{"compound": "LaYAl2O6", "space_group": "R32", "method": "DFT-PBEsol", "remark": "doubtful", "hole effective mass (harmonic mean over directions) [m_e]": 0.993}